DFT results

When Gd-doped polar orthorhombic HfO2 (Pca2₁) with Gd on 6.25% of cation sites and charge-compensating vacancies on 1.56% of O sites (+1% biaxially strained (111) film, disorder represented by a single Hf30Gd2O63 SQS, concerted polarization flip, polar and spacer layers exchanging roles) is calculated with LDA (remark: not checked against measurements), the energy of the reversed state relative to the start, with the dopants left in place is 17.5 meV per formula unit and the spontaneous polarization (half the charge switched along c) is 48.8 μC/cm².